Simulation summary

triclinic Rb2K2Ag2AsP (P1, No. 1), P1 order with 67% unlike pairs by DFT-r2SCAN => energy relative to the Pm ordering 0.176 meV per atom